Computed values

When Ag/Cu(100) (single adatom, 3% biaxial compression) is calculated with r2SCAN+rVV10, the distance to the closest Cu atom at the transition state for the easiest surface hop is 2.47 Å, the perpendicular height at the transition state for the most favourable hop, referenced to the clean surface's highest atom is 2.08 Å, the q_Bader at the saddle point of the easiest hop is 0.00 e and the magnitude of the adatom's Hirshfeld spin moment at the transition state of the lowest-barrier hop is 0.00 μ_B.